Relaxed structures from a DFT study of the etch step *Ga + *NH + HF(g) + HF(g) → *Ga-F + *NH-H + HF(g) (HF splitting its H-F bond over Ga and NH, with a second HF as the proton's relay) on GaN(10-10), with one F on each top Ga and one H on each top N

They can include metastable forms, forms that only their symmetry keeps from distorting, and reference structures, such as a clean host or a free molecule. Many lattices were held, and may come from another functional. Learned potentials proposed many of the starting structures, and made any amorphous part.

A slab (14 F, 48 Ga, 14 H and 48 N atoms), relaxed in r2SCAN+rVV10 with the first 60 atoms held:
124
Lattice="10.8451 0 0 -4.9375 9.0948 0 0 0 27.5" pbc="T T F"
F 1.775 0.061 6
F 4.566 1.577 6
F 7.358 3.093 6
F -0.695 4.609 6
F 2.098 6.124 6
F 4.889 7.641 6
H 8.356 1.256 6.646
H 0.303 2.772 6.646
H 3.095 4.287 6.646
H 5.887 5.803 6.646
H -2.166 7.319 6.646
H 0.626 8.835 6.646
Ga 1.409 0.735 7.594
N 8.537 0.923 7.599
Ga 4.201 2.25 7.594
N 0.484 2.439 7.599
Ga 6.993 3.766 7.594
N 3.276 3.954 7.599
Ga -1.06 5.282 7.594
N 6.068 5.47 7.599
Ga 1.732 6.798 7.594
N -1.985 6.986 7.599
Ga 4.524 8.314 7.594
N 0.807 8.502 7.599
Ga 6.811 0.772 8.478
N 3.098 0.953 8.52
Ga -1.242 2.288 8.478
N 5.89 2.469 8.52
Ga 1.55 3.803 8.478
N -2.163 3.984 8.52
Ga 4.343 5.319 8.478
N 0.629 5.5 8.52
Ga -3.711 6.835 8.478
N 3.421 7.016 8.52
Ga -0.918 8.351 8.478
N -4.632 8.532 8.52
Ga 0 0 10.345
N 7.122 0.199 10.312
Ga 2.792 1.516 10.345
N -0.931 1.714 10.311
Ga 5.585 3.031 10.345
N 1.862 3.23 10.311
Ga -2.469 4.547 10.345
N 4.654 4.746 10.312
Ga 0.324 6.063 10.345
N -3.399 6.262 10.312
Ga 3.116 7.579 10.345
N -0.607 7.778 10.311
Ga 5.423 0 11.237
Ga 8.214 1.516 11.238
Ga 0.162 3.032 11.237
Ga 2.954 4.548 11.237
Ga 5.746 6.063 11.238
Ga -2.307 7.579 11.237
N 1.7 0.198 11.264
N 4.492 1.714 11.264
N 7.284 3.23 11.265
N -0.769 4.745 11.264
N 2.024 6.261 11.264
N 4.816 7.777 11.264
Ga 1.398 0.751 13.101
N 8.509 0.954 13.072
Ga 4.192 2.268 13.101
N 0.466 2.466 13.071
Ga 6.974 3.792 13.101
N 3.265 3.985 13.075
Ga -1.073 5.307 13.096
N 6.057 5.514 13.086
Ga 1.72 6.821 13.097
N -2 7.02 13.073
Ga 4.504 8.335 13.099
N 0.791 8.532 13.068
Ga 6.808 0.751 14.015
N 3.1 0.947 14.028
Ga 9.598 2.279 13.978
N 5.887 2.475 14.03
Ga 1.564 3.779 13.988
N 8.673 3.998 14.029
Ga 4.351 5.309 13.993
N 0.634 5.488 14.012
Ga -3.683 6.83 14.017
N 3.415 7.019 14.034
Ga -0.897 8.328 14.006
N 6.207 8.529 14.023
Ga 10.807 0.02 15.842
N 7.072 0.203 15.838
N 9.898 1.715 15.798
N 1.872 3.21 15.827
N 4.671 4.731 15.831
Ga 0.327 6.065 15.838
N -0.594 7.741 15.814
Ga 2.799 1.508 15.864
Ga 5.585 3.015 15.873
Ga -2.475 4.567 15.867
N -3.366 6.297 15.878
Ga 3.057 7.615 15.867
N 1.658 0.189 16.728
Ga 8.208 1.471 16.742
Ga 0.162 3.002 16.696
Ga 2.969 4.514 16.745
N -0.742 4.713 16.718
Ga 5.735 6.077 16.668
N 2.044 6.2 16.728
N 4.8 7.753 16.732
N 4.513 1.682 16.764
N 7.305 3.198 16.75
Ga -2.236 7.644 16.867
Ga 0.415 9.011 16.935
H 1.516 0.532 17.684
H 4.288 2.035 17.702
H 7.184 3.471 17.73
H -0.909 4.932 17.705
H 1.876 6.569 17.674
H 4.627 8.092 17.686
F -1.165 8.507 18.206
F 8.783 0.88 18.327
F 1.423 8.383 18.294
F 0.411 2.451 18.403
F 3.38 3.885 18.362
F 6.159 5.561 18.415
F -2.567 6.481 18.54
H 7.35 6.032 18.598
H -1.008 2.977 19.151
F -1.728 3.594 19.192

A slab (14 F, 48 Ga, 14 H and 48 N atoms), relaxed in r2SCAN+rVV10 with the first 60 atoms held:
124
Lattice="10.8451 0 0 -4.9375 9.0948 0 0 0 27.5" pbc="T T F"
F 1.775 0.061 6
F 4.566 1.577 6
F 7.358 3.093 6
F -0.695 4.609 6
F 2.098 6.124 6
F 4.889 7.641 6
H 8.356 1.256 6.646
H 0.303 2.772 6.646
H 3.095 4.287 6.646
H 5.887 5.803 6.646
H -2.166 7.319 6.646
H 0.626 8.835 6.646
Ga 1.409 0.735 7.594
N 8.537 0.923 7.599
Ga 4.201 2.25 7.594
N 0.484 2.439 7.599
Ga 6.993 3.766 7.594
N 3.276 3.954 7.599
Ga -1.06 5.282 7.594
N 6.068 5.47 7.599
Ga 1.732 6.798 7.594
N -1.985 6.986 7.599
Ga 4.524 8.314 7.594
N 0.807 8.502 7.599
Ga 6.811 0.772 8.478
N 3.098 0.953 8.52
Ga -1.242 2.288 8.478
N 5.89 2.469 8.52
Ga 1.55 3.803 8.478
N -2.163 3.984 8.52
Ga 4.343 5.319 8.478
N 0.629 5.5 8.52
Ga -3.711 6.835 8.478
N 3.421 7.016 8.52
Ga -0.918 8.351 8.478
N -4.632 8.532 8.52
Ga 0 0 10.345
N 7.122 0.199 10.312
Ga 2.792 1.516 10.345
N -0.931 1.714 10.311
Ga 5.585 3.031 10.345
N 1.862 3.23 10.311
Ga -2.469 4.547 10.345
N 4.654 4.746 10.312
Ga 0.324 6.063 10.345
N -3.399 6.262 10.312
Ga 3.116 7.579 10.345
N -0.607 7.778 10.311
Ga 5.423 0 11.237
Ga 8.214 1.516 11.238
Ga 0.162 3.032 11.237
Ga 2.954 4.548 11.237
Ga 5.746 6.063 11.238
Ga -2.307 7.579 11.237
N 1.7 0.198 11.264
N 4.492 1.714 11.264
N 7.284 3.23 11.265
N -0.769 4.745 11.264
N 2.024 6.261 11.264
N 4.816 7.777 11.264
Ga 1.406 0.753 13.103
N 8.509 0.96 13.076
Ga 4.191 2.269 13.1
N 0.467 2.466 13.068
Ga 6.952 3.784 13.077
N 3.263 3.988 13.068
Ga -1.065 5.324 13.091
N 6.061 5.512 13.077
Ga 1.721 6.821 13.107
N -2.003 7.022 13.076
Ga 4.501 8.339 13.096
N 0.785 8.528 13.077
Ga 6.807 0.746 14.025
N 3.112 0.943 14.022
Ga -1.225 2.259 13.995
N 5.891 2.475 14.031
Ga 1.566 3.775 13.992
N -2.155 3.987 14.013
Ga 4.353 5.312 13.996
N 0.619 5.482 14.043
Ga -3.696 6.845 14.009
N 3.419 7.024 14.029
Ga -0.901 8.319 14.034
N 6.202 8.539 14.021
Ga 8.107 4.552 15.711
N 7.081 0.201 15.843
N -0.936 1.729 15.821
N 1.889 3.212 15.804
N 4.685 4.745 15.805
N -0.617 7.717 15.85
Ga 10.829 0.011 15.856
Ga 2.819 1.514 15.858
Ga 5.559 3.022 15.878
Ga 0.345 6.081 15.869
N -3.379 6.291 15.86
Ga 3.092 7.62 15.871
N 1.685 0.209 16.699
N 7.319 3.192 16.746
Ga 3.003 4.514 16.726
N 2.08 6.205 16.709
Ga 8.214 1.461 16.756
N 4.531 1.68 16.771
Ga 0.255 2.889 16.786
Ga 5.754 6.064 16.806
N 4.825 7.758 16.759
Ga -2.256 7.671 16.963
Ga 0.422 8.998 16.97
N -0.386 4.717 17.166
H 1.514 0.566 17.65
H 4.285 2.029 17.707
H 7.164 3.554 17.697
H -1.281 4.738 17.694
H 1.935 6.589 17.653
H 4.649 8.113 17.708
H 0.236 4.937 17.956
F -1.079 8.549 18.236
F 3.192 3.818 18.348
F 5.815 5.154 18.333
F 1.479 8.325 18.276
F 8.739 0.942 18.365
F 0.646 2.185 18.369
F -3.073 6.927 18.452
H -2.797 5.583 18.922
F -2.408 4.686 18.968

A slab (14 F, 48 Ga, 14 H and 48 N atoms), relaxed in r2SCAN+rVV10 with the first 60 atoms held:
124
Lattice="10.8451 0 0 -4.9375 9.0948 0 0 0 27.5" pbc="T T F"
F 1.775 0.061 6
F 4.566 1.577 6
F 7.358 3.093 6
F -0.695 4.609 6
F 2.098 6.124 6
F 4.889 7.641 6
H 8.356 1.256 6.646
H 0.303 2.772 6.646
H 3.095 4.287 6.646
H 5.887 5.803 6.646
H -2.166 7.319 6.646
H 0.626 8.835 6.646
Ga 1.409 0.735 7.594
N 8.537 0.923 7.599
Ga 4.201 2.25 7.594
N 0.484 2.439 7.599
Ga 6.993 3.766 7.594
N 3.276 3.954 7.599
Ga -1.06 5.282 7.594
N 6.068 5.47 7.599
Ga 1.732 6.798 7.594
N -1.985 6.986 7.599
Ga 4.524 8.314 7.594
N 0.807 8.502 7.599
Ga 6.811 0.772 8.478
N 3.098 0.953 8.52
Ga -1.242 2.288 8.478
N 5.89 2.469 8.52
Ga 1.55 3.803 8.478
N -2.163 3.984 8.52
Ga 4.343 5.319 8.478
N 0.629 5.5 8.52
Ga -3.711 6.835 8.478
N 3.421 7.016 8.52
Ga -0.918 8.351 8.478
N -4.632 8.532 8.52
Ga 0 0 10.345
N 7.122 0.199 10.312
Ga 2.792 1.516 10.345
N -0.931 1.714 10.311
Ga 5.585 3.031 10.345
N 1.862 3.23 10.311
Ga -2.469 4.547 10.345
N 4.654 4.746 10.312
Ga 0.324 6.063 10.345
N -3.399 6.262 10.312
Ga 3.116 7.579 10.345
N -0.607 7.778 10.311
Ga 5.423 0 11.237
Ga 8.214 1.516 11.238
Ga 0.162 3.032 11.237
Ga 2.954 4.548 11.237
Ga 5.746 6.063 11.238
Ga -2.307 7.579 11.237
N 1.7 0.198 11.264
N 4.492 1.714 11.264
N 7.284 3.23 11.265
N -0.769 4.745 11.264
N 2.024 6.261 11.264
N 4.816 7.777 11.264
Ga 1.398 0.757 13.1
N 8.518 0.956 13.073
Ga 4.189 2.276 13.099
N 0.466 2.471 13.073
Ga 6.979 3.788 13.1
N 3.257 3.988 13.075
Ga -1.07 5.306 13.098
N 6.05 5.502 13.073
Ga 1.722 6.821 13.1
N -2.002 7.02 13.073
Ga 4.509 8.336 13.099
N 0.792 8.534 13.071
Ga 6.818 0.758 13.997
N 3.099 0.96 14.025
Ga 9.609 2.273 13.992
N 5.888 2.474 14.03
Ga 1.559 3.785 13.998
N -2.163 3.988 14.025
Ga 4.35 5.308 13.997
N 0.629 5.5 14.026
Ga -3.705 6.825 13.99
N 3.419 7.022 14.033
Ga -0.908 8.341 13.989
N 6.208 8.535 14.023
N 7.122 0.197 15.825
N 9.914 1.708 15.823
N 1.86 3.22 15.835
N 4.653 4.748 15.826
N -3.397 6.258 15.82
N -0.597 7.778 15.817
Ga 10.837 0.007 15.863
Ga 2.798 1.525 15.867
Ga 5.575 3.053 15.867
Ga -2.478 4.563 15.856
Ga 0.323 6.084 15.857
Ga 3.109 7.597 15.873
N 1.721 0.164 16.701
Ga 8.217 1.505 16.743
N 4.521 1.688 16.747
Ga 0.163 3.014 16.73
N 7.301 3.209 16.736
N -0.753 4.725 16.736
N 2.043 6.224 16.742
Ga -2.295 7.565 16.709
Ga 2.966 4.526 16.757
Ga 5.757 6.047 16.755
N 4.83 7.747 16.753
Ga 0.495 9.077 16.768
H 1.582 0.396 17.692
H 4.317 1.986 17.709
H 7.122 3.54 17.692
H -0.92 5.03 17.701
H 1.853 6.573 17.69
H 4.708 8.084 17.717
F 6.167 5.352 18.34
F 0.925 8.298 18.314
F 8.543 0.926 18.388
F 0.354 2.453 18.43
F 3.306 3.84 18.36
F -1.901 6.984 18.377
F 0.216 0.008 19.113
F 3.367 0.306 19.08
H 0.057 0.941 19.082
H -1.577 8.458 19.152

A slab (14 F, 48 Ga, 14 H and 48 N atoms), relaxed in r2SCAN+rVV10 with the first 60 atoms held:
124
Lattice="10.8451 0 0 -4.9375 9.0948 0 0 0 27.5" pbc="T T F"
F 1.775 0.061 6
F 4.566 1.577 6
F 7.358 3.093 6
F -0.695 4.609 6
F 2.098 6.124 6
F 4.889 7.641 6
H 8.356 1.256 6.646
H 0.303 2.772 6.646
H 3.095 4.287 6.646
H 5.887 5.803 6.646
H -2.166 7.319 6.646
H 0.626 8.835 6.646
Ga 1.409 0.735 7.594
N 8.537 0.923 7.599
Ga 4.201 2.25 7.594
N 0.484 2.439 7.599
Ga 6.993 3.766 7.594
N 3.276 3.954 7.599
Ga -1.06 5.282 7.594
N 6.068 5.47 7.599
Ga 1.732 6.798 7.594
N -1.985 6.986 7.599
Ga 4.524 8.314 7.594
N 0.807 8.502 7.599
Ga 6.811 0.772 8.478
N 3.098 0.953 8.52
Ga -1.242 2.288 8.478
N 5.89 2.469 8.52
Ga 1.55 3.803 8.478
N -2.163 3.984 8.52
Ga 4.343 5.319 8.478
N 0.629 5.5 8.52
Ga -3.711 6.835 8.478
N 3.421 7.016 8.52
Ga -0.918 8.351 8.478
N -4.632 8.532 8.52
Ga 0 0 10.345
N 7.122 0.199 10.312
Ga 2.792 1.516 10.345
N -0.931 1.714 10.311
Ga 5.585 3.031 10.345
N 1.862 3.23 10.311
Ga -2.469 4.547 10.345
N 4.654 4.746 10.312
Ga 0.324 6.063 10.345
N -3.399 6.262 10.312
Ga 3.116 7.579 10.345
N -0.607 7.778 10.311
Ga 5.423 0 11.237
Ga 8.214 1.516 11.238
Ga 0.162 3.032 11.237
Ga 2.954 4.548 11.237
Ga 5.746 6.063 11.238
Ga -2.307 7.579 11.237
N 1.7 0.198 11.264
N 4.492 1.714 11.264
N 7.284 3.23 11.265
N -0.769 4.745 11.264
N 2.024 6.261 11.264
N 4.816 7.777 11.264
Ga 1.396 0.758 13.1
N 8.52 0.957 13.073
Ga 4.189 2.274 13.101
N 0.466 2.472 13.073
Ga 6.979 3.789 13.1
N 3.258 3.987 13.073
Ga -1.072 5.306 13.099
N 6.049 5.504 13.073
Ga 1.72 6.822 13.099
N -2.004 7.019 13.072
Ga 4.511 8.337 13.101
N 0.79 8.536 13.072
Ga 6.819 0.761 13.995
N 3.095 0.958 14.027
Ga -1.235 2.275 13.994
N 5.888 2.475 14.032
Ga 1.559 3.786 13.994
N -2.165 3.988 14.028
Ga 4.35 5.304 13.996
N 0.629 5.502 14.026
Ga 7.139 6.825 13.992
N 3.42 7.019 14.029
Ga -0.912 8.339 13.993
N -4.636 8.539 14.033
N 7.128 0.202 15.821
N -0.923 1.715 15.828
N 1.864 3.217 15.829
N 4.65 4.742 15.826
N 7.442 6.261 15.817
N -0.605 7.781 15.82
Ga -0.006 0.012 15.872
Ga 2.796 1.518 15.87
Ga 5.579 3.048 15.872
Ga 8.364 4.567 15.86
Ga 0.317 6.089 15.856
Ga 3.106 7.598 15.863
N 1.716 0.159 16.742
N 4.52 1.685 16.739
Ga 0.167 3.031 16.72
N -0.753 4.726 16.732
Ga 5.756 6.043 16.749
N 2.039 6.232 16.737
N 4.829 7.746 16.75
Ga 8.226 1.497 16.752
N 7.306 3.203 16.751
Ga 2.961 4.531 16.75
Ga -2.291 7.553 16.75
Ga 0.497 9.077 16.758
H 1.624 0.458 17.72
H 4.304 1.95 17.71
H 7.122 3.542 17.703
H -0.938 5.062 17.685
H 1.853 6.575 17.688
H 4.645 8.079 17.704
F 8.638 0.829 18.349
F 6.108 5.344 18.345
F -1.927 6.812 18.325
F 0.928 8.358 18.326
F 0.423 2.48 18.425
F 3.224 3.869 18.378
F 3.166 0.949 19.101
H 2.746 1.517 19.751
H 1.189 2.586 19.77
F 1.763 2.414 20.512

A slab (14 F, 48 Ga, 14 H and 48 N atoms), relaxed in r2SCAN+rVV10 with the first 60 atoms held:
124
Lattice="10.8451 0 0 -4.9375 9.0948 0 0 0 27.5" pbc="T T F"
F 1.775 0.061 6
F 4.566 1.577 6
F 7.358 3.093 6
F -0.695 4.609 6
F 2.098 6.124 6
F 4.889 7.641 6
H 8.356 1.256 6.646
H 0.303 2.772 6.646
H 3.095 4.287 6.646
H 5.887 5.803 6.646
H -2.166 7.319 6.646
H 0.626 8.835 6.646
Ga 1.409 0.735 7.594
N 8.537 0.923 7.599
Ga 4.201 2.25 7.594
N 0.484 2.439 7.599
Ga 6.993 3.766 7.594
N 3.276 3.954 7.599
Ga -1.06 5.282 7.594
N 6.068 5.47 7.599
Ga 1.732 6.798 7.594
N -1.985 6.986 7.599
Ga 4.524 8.314 7.594
N 0.807 8.502 7.599
Ga 6.811 0.772 8.478
N 3.098 0.953 8.52
Ga -1.242 2.288 8.478
N 5.89 2.469 8.52
Ga 1.55 3.803 8.478
N -2.163 3.984 8.52
Ga 4.343 5.319 8.478
N 0.629 5.5 8.52
Ga -3.711 6.835 8.478
N 3.421 7.016 8.52
Ga -0.918 8.351 8.478
N -4.632 8.532 8.52
Ga 0 0 10.345
N 7.122 0.199 10.312
Ga 2.792 1.516 10.345
N -0.931 1.714 10.311
Ga 5.585 3.031 10.345
N 1.862 3.23 10.311
Ga -2.469 4.547 10.345
N 4.654 4.746 10.312
Ga 0.324 6.063 10.345
N -3.399 6.262 10.312
Ga 3.116 7.579 10.345
N -0.607 7.778 10.311
Ga 5.423 0 11.237
Ga 8.214 1.516 11.238
Ga 0.162 3.032 11.237
Ga 2.954 4.548 11.237
Ga 5.746 6.063 11.238
Ga -2.307 7.579 11.237
N 1.7 0.198 11.264
N 4.492 1.714 11.264
N 7.284 3.23 11.265
N -0.769 4.745 11.264
N 2.024 6.261 11.264
N 4.816 7.777 11.264
Ga 1.396 0.758 13.1
N 8.52 0.958 13.076
Ga 4.19 2.277 13.098
N 0.465 2.472 13.073
Ga 6.979 3.789 13.101
N 3.257 3.989 13.073
Ga -1.073 5.306 13.1
N 6.048 5.504 13.074
Ga 1.72 6.823 13.099
N -2.006 7.019 13.073
Ga 4.51 8.336 13.102
N 0.791 8.537 13.071
Ga 6.819 0.76 13.997
N 3.098 0.961 14.022
Ga -1.234 2.274 13.998
N 5.887 2.474 14.032
Ga 1.558 3.79 13.991
N -2.165 3.987 14.028
Ga 4.349 5.308 13.999
N 0.629 5.505 14.026
Ga 7.137 6.825 13.997
N 3.417 7.021 14.031
Ga -0.911 8.34 13.989
N -4.636 8.539 14.03
N 7.126 0.202 15.825
N -0.918 1.712 15.836
N 1.86 3.226 15.826
N 4.648 4.746 15.828
N 7.44 6.26 15.826
N -0.603 7.786 15.814
Ga 10.84 0.004 15.874
Ga 2.795 1.532 15.856
Ga 5.578 3.053 15.87
Ga 8.36 4.566 15.86
Ga 0.316 6.093 15.857
Ga 3.107 7.597 15.87
N 1.731 0.169 16.719
Ga 0.163 3.04 16.718
N 7.306 3.197 16.744
N -0.759 4.732 16.725
Ga -2.293 7.553 16.746
N 4.825 7.742 16.744
Ga 8.228 1.496 16.757
N 4.511 1.689 16.752
Ga 2.963 4.532 16.755
Ga 5.757 6.046 16.771
N 2.036 6.232 16.751
Ga 0.496 9.08 16.753
H 1.598 0.423 17.702
H 4.318 2.018 17.706
H 7.115 3.545 17.693
H -0.934 5.061 17.683
H 1.848 6.575 17.701
H 4.691 8.075 17.707
F 6.101 5.243 18.32
F -1.859 6.865 18.327
F 0.887 8.395 18.346
F 8.633 0.85 18.361
F 3.245 3.794 18.352
F 0.411 2.612 18.464
F 6.325 8.11 19.116
H 1.319 1.786 19.289
F 1.862 1.055 19.619
H -4.01 8.766 19.565

A slab (14 F, 48 Ga, 14 H and 48 N atoms), relaxed in r2SCAN+rVV10 with the first 60 atoms held:
124
Lattice="10.8451 0 0 -4.9375 9.0948 0 0 0 27.5" pbc="T T F"
F 1.775 0.061 6
F 4.566 1.577 6
F 7.358 3.093 6
F -0.695 4.609 6
F 2.098 6.124 6
F 4.889 7.641 6
H 8.356 1.256 6.646
H 0.303 2.772 6.646
H 3.095 4.287 6.646
H 5.887 5.803 6.646
H -2.166 7.319 6.646
H 0.626 8.835 6.646
Ga 1.409 0.735 7.594
N 8.537 0.923 7.599
Ga 4.201 2.25 7.594
N 0.484 2.439 7.599
Ga 6.993 3.766 7.594
N 3.276 3.954 7.599
Ga -1.06 5.282 7.594
N 6.068 5.47 7.599
Ga 1.732 6.798 7.594
N -1.985 6.986 7.599
Ga 4.524 8.314 7.594
N 0.807 8.502 7.599
Ga 6.811 0.772 8.478
N 3.098 0.953 8.52
Ga -1.242 2.288 8.478
N 5.89 2.469 8.52
Ga 1.55 3.803 8.478
N -2.163 3.984 8.52
Ga 4.343 5.319 8.478
N 0.629 5.5 8.52
Ga -3.711 6.835 8.478
N 3.421 7.016 8.52
Ga -0.918 8.351 8.478
N -4.632 8.532 8.52
Ga 0 0 10.345
N 7.122 0.199 10.312
Ga 2.792 1.516 10.345
N -0.931 1.714 10.311
Ga 5.585 3.031 10.345
N 1.862 3.23 10.311
Ga -2.469 4.547 10.345
N 4.654 4.746 10.312
Ga 0.324 6.063 10.345
N -3.399 6.262 10.312
Ga 3.116 7.579 10.345
N -0.607 7.778 10.311
Ga 5.423 0 11.237
Ga 8.214 1.516 11.238
Ga 0.162 3.032 11.237
Ga 2.954 4.548 11.237
Ga 5.746 6.063 11.238
Ga -2.307 7.579 11.237
N 1.7 0.198 11.264
N 4.492 1.714 11.264
N 7.284 3.23 11.265
N -0.769 4.745 11.264
N 2.024 6.261 11.264
N 4.816 7.777 11.264
Ga 1.397 0.758 13.1
N 8.518 0.956 13.073
Ga 4.186 2.273 13.1
N 0.467 2.472 13.072
Ga 6.979 3.789 13.101
N 3.257 3.988 13.074
Ga -1.071 5.306 13.1
N 6.049 5.504 13.073
Ga 1.717 6.821 13.1
N -2.002 7.02 13.072
Ga 4.511 8.336 13.1
N 0.788 8.535 13.074
Ga 6.817 0.759 13.992
N 3.095 0.958 14.032
Ga -1.233 2.277 13.991
N 5.885 2.472 14.03
Ga 1.557 3.79 13.998
N -2.165 3.988 14.027
Ga 4.348 5.306 13.992
N 0.626 5.505 14.032
Ga -3.702 6.825 13.992
N 3.416 7.02 14.029
Ga -0.913 8.338 13.998
N -4.634 8.536 14.026
N 7.119 0.199 15.826
N -0.927 1.709 15.82
N 1.861 3.23 15.826
N 4.651 4.746 15.826
N -3.395 6.256 15.819
N -0.608 7.777 15.826
Ga -0.002 0.011 15.866
Ga 2.776 1.529 15.871
Ga 5.567 3.046 15.864
Ga -2.47 4.559 15.865
Ga 0.308 6.077 15.871
Ga 3.098 7.594 15.864
N 1.721 0.16 16.741
Ga 8.223 1.506 16.719
N 7.289 3.201 16.728
N -0.747 4.709 16.742
Ga 5.754 6.052 16.717
N 4.82 7.748 16.726
N 4.503 1.685 16.753
Ga 0.169 3.009 16.762
Ga 2.958 4.529 16.755
N 2.035 6.232 16.752
Ga -2.3 7.555 16.762
Ga 0.488 9.077 16.755
H 1.519 0.465 17.702
H 4.319 2.025 17.705
H 7.181 3.502 17.704
H -0.949 5.013 17.702
H 1.852 6.572 17.704
H 4.713 8.048 17.702
F 0.593 2.269 18.325
F -1.884 6.819 18.329
F 8.608 0.932 18.389
F 3.381 3.872 18.353
F 6.139 5.488 18.39
F 0.908 8.415 18.351
F 8.905 3.329 19.121
F 6.419 7.888 19.124
H 8.962 2.384 19.154
H 6.485 6.944 19.157

A slab (13 F, 48 Ga, 13 H and 48 N atoms), relaxed in r2SCAN+rVV10 with the first 60 atoms held:
122
Lattice="10.8451 0 0 -4.9375 9.0948 0 0 0 27.5" pbc="T T F"
F 1.775 0.061 6
F 4.566 1.577 6
F 7.358 3.093 6
F -0.695 4.609 6
F 2.098 6.124 6
F 4.889 7.641 6
H 8.356 1.256 6.646
H 0.303 2.772 6.646
H 3.095 4.287 6.646
H 5.887 5.803 6.646
H -2.166 7.319 6.646
H 0.626 8.835 6.646
Ga 1.409 0.735 7.594
N 8.537 0.923 7.599
Ga 4.201 2.25 7.594
N 0.484 2.439 7.599
Ga 6.993 3.766 7.594
N 3.276 3.954 7.599
Ga -1.06 5.282 7.594
N 6.068 5.47 7.599
Ga 1.732 6.798 7.594
N -1.985 6.986 7.599
Ga 4.524 8.314 7.594
N 0.807 8.502 7.599
Ga 6.811 0.772 8.478
N 3.098 0.953 8.52
Ga -1.242 2.288 8.478
N 5.89 2.469 8.52
Ga 1.55 3.803 8.478
N -2.163 3.984 8.52
Ga 4.343 5.319 8.478
N 0.629 5.5 8.52
Ga -3.711 6.835 8.478
N 3.421 7.016 8.52
Ga -0.918 8.351 8.478
N -4.632 8.532 8.52
Ga 0 0 10.345
N 7.122 0.199 10.312
Ga 2.792 1.516 10.345
N -0.931 1.714 10.311
Ga 5.585 3.031 10.345
N 1.862 3.23 10.311
Ga -2.469 4.547 10.345
N 4.654 4.746 10.312
Ga 0.324 6.063 10.345
N -3.399 6.262 10.312
Ga 3.116 7.579 10.345
N -0.607 7.778 10.311
Ga 5.423 0 11.237
Ga 8.214 1.516 11.238
Ga 0.162 3.032 11.237
Ga 2.954 4.548 11.237
Ga 5.746 6.063 11.238
Ga -2.307 7.579 11.237
N 1.7 0.198 11.264
N 4.492 1.714 11.264
N 7.284 3.23 11.265
N -0.769 4.745 11.264
N 2.024 6.261 11.264
N 4.816 7.777 11.264
Ga 1.405 0.757 13.102
N 8.507 0.965 13.077
Ga 4.188 2.266 13.104
N 0.463 2.469 13.07
Ga 6.955 3.787 13.077
N 3.261 3.985 13.071
Ga -1.064 5.322 13.096
N 6.055 5.51 13.07
Ga 1.721 6.82 13.106
N -2 7.023 13.072
Ga 4.498 8.345 13.094
N 0.788 8.529 13.075
Ga 6.807 0.748 14.026
N 3.108 0.939 14.03
Ga -1.229 2.262 14.001
N 5.892 2.476 14.029
Ga 1.566 3.768 13.999
N -2.158 3.992 14.028
Ga 4.35 5.313 13.993
N 0.627 5.478 14.041
Ga -3.706 6.858 13.985
N 3.42 7.027 14.028
Ga -0.897 8.317 14.034
N 6.195 8.551 14.015
Ga 8.085 4.586 15.718
N 7.08 0.213 15.848
N 9.908 1.722 15.826
N 1.881 3.192 15.817
N 4.679 4.737 15.805
N -3.42 6.319 15.817
N -0.587 7.715 15.838
Ga 10.837 0.005 15.859
Ga 2.809 1.485 15.877
Ga 5.559 3.019 15.87
Ga 0.374 6.078 15.87
Ga 3.09 7.631 15.867
N 1.693 0.142 16.728
Ga 2.998 4.502 16.725
N 2.105 6.205 16.709
Ga 8.211 1.474 16.761
N 4.53 1.685 16.765
Ga 0.234 2.892 16.792
N 7.318 3.217 16.762
Ga 5.732 6.07 16.769
N 4.815 7.768 16.756
Ga -2.2 7.599 16.959
Ga 0.415 9.003 16.973
N -0.361 4.726 17.159
H -1.259 5 17.606
H 1.53 0.524 17.67
H 4.288 2.03 17.703
H 7.115 3.588 17.7
H 1.948 6.585 17.653
H 4.635 8.113 17.708
H 0.25 4.924 17.964
F -2.25 6.248 18.19
F -1.116 8.63 18.227
F 5.96 5.282 18.343
F 1.462 8.312 18.276
F 8.72 0.975 18.383
F 0.657 2.177 18.365
F 3.253 3.836 18.352
